PBE+D3(BJ) predicts that ordered In0.5Ga0.5Se (P63mc, #186) has a lowest zone-centre optic mode frequency (negative when imaginary) of 18.91 cm⁻¹.
PBE+U predicts that TaSbO5 (C2/m, #12) has a CBM effective mass of 0.40 m_e.
SCAN predicts that Li3AuO (Pm-3m, #221) has a V/N of 12.2 Å³/atom.
PBE+D3(BJ) predicts that PdNiTe4 (P2/m, #10) ((001)-plane biaxial strain: -1.5%) has a V/N of 22.4 Å³/atom.
GGA-PBEsol predicts that a nanosheet of NbSe2 (niobium diselenide) (+3.6% in-plane biaxial strain) has a lowest zone-centre optic mode frequency (negative when imaginary) of 120.6 cm⁻¹.
GGA-PBEsol predicts that Sr3Ir2S7 (C2/m, #12) has a V/N of 20.8 Å³/atom.
GGA-PBE predicts that 3R-MoSSe (remark: doubtful: it includes the strain energy of another functional's geometry) has a ΔHf of -0.74 eV/atom.
GGA-PBE gives NiAs-type SnCu (P63/mmc) (at 9 GPa) a calculated bandgap of 0.00 eV.